DFT results

r²SCAN on r²SCAN+rVV10 geometries gives reacted HI (split into I (on Ir) and H (on Ir)) on adsorbate-free Ir (111) facet (coverage 0.98 per nm²) (remark: other products may be lower) a work function with the adsorbate of 5.02 eV.